Calculated properties

Q: What does r2SCAN shifted to the HSE06 gap give for the barium yttrium tungsten oxide Ba$_3$Y$_2$WO$_9$ (#164)?
A: The long-wavelength limit of the optical refractive index n$_∞$ is 2.04, the high-frequency dielectric constant ε$_∞$ is 4.15, the refractive index at 589 nm is 2.09, the birefringence Δn at long wavelengths is 0.003, the birefringence (λ = 589 nm) is 0.004 and the ν$_d$ is 28.

Q: What does r2SCAN+rVV10 shifted to the HSE06 gap give for aminophenazone (C$_{13}$H$_{17}$N$_3$O) (#9)?
A: The long-wavelength limit of the optical refractive index n$_∞$ is 1.64, the high-frequency dielectric constant ε$_∞$ is 2.69, the refractive index at 589 nm is 1.66, the birefringence Δn at long wavelengths is 0.119, the birefringence (λ = 589 nm) is 0.128 and the ν$_d$ is 58.